DFT results

r²SCAN+U predicts that VMoF₆ (R3̄) has a vibrational free energy (50 K) of 55 meV/atom, a vibrational free energy (100 K) of 54 meV/atom, a vibrational free energy (200 K) of 43 meV/atom, a vibrational free energy (298 K) of 24 meV/atom, a vibrational free energy (600 K) of -73 meV/atom and a vibrational free energy (1000 K) of -258 meV/atom.

r2SCAN meta-GGA gives LaPN₂ (C2/c) a vibrational free energy (50 K) of 66 meV/atom, a vibrational free energy (100 K) of 63 meV/atom, a vibrational free energy (200 K) of 51 meV/atom, a vibrational free energy (298 K) of 30 meV/atom, a vibrational free energy (600 K) of -70 meV/atom and a vibrational free energy (1000 K) of -257 meV/atom.